{"compound": "Pd4S (tetrapalladium sulfide)", "space_group": "P-42_1c", "system": "(100) facet, 5.1 Å thick film", "method": "DFT (PBE)", "surface formation energy [J m⁻²]": 0.99}